MgGeAs2 [Pna21]
functional: vdW-DF-cx
volume: 25.7 Å³ per atom